Calculated properties

According to DFT-r2SCAN, Mg4Rh2GeSi [P-6m2] has a bulk modulus of 98 GPa.